Calculated properties

Formula & Symmetry & Theory & Result \\
\hline
monoclinic Cs6H4IBr & C2/m & PBEsol & Voigt–Reuss–Hill shear modulus 5.98 GPa; E_VRH 14.77 GPa; highest zone-center phonon frequency of the computed cell 628.6 cm⁻¹; mixing enthalpy with respect to P-3m1 Cs3H2Br and P-3m1 Cs3H2I 2.471 meV per atom; Voigt-Reuss-Hill Poisson ratio ν_VRH 0.234; isotropic aggregate V_P 2.143 km s⁻¹ \\
tetragonal AuGaTe2 & I-42d & AM05 & Voigt–Reuss–Hill shear modulus 18.87 GPa; E_VRH 50.63 GPa; C11 69.89 GPa; C12 46.69 GPa; C13 45.04 GPa; C33 66.33 GPa \\